Calculated properties

Task: estimate the r²SCAN+rVV10 result for tetragonal (P42/nmc) Hf0.5Zr0.5O2 doped with 6.25 at.% Ge (cation basis) (in-plane cell vectors of the polar phase's (001) plane scaled by -2% biaxial strain, own orientation of lowest energy, one special quasi-random Hf15Zr15Ge2O64 cell).
Answer: ⟨Z*⟩ of Ge 3.92 e, ⟨Z*⟩ of Hf 5.32 e, ⟨Z*⟩ of Zr 5.39 e and ⟨Z*⟩ of O -2.63 e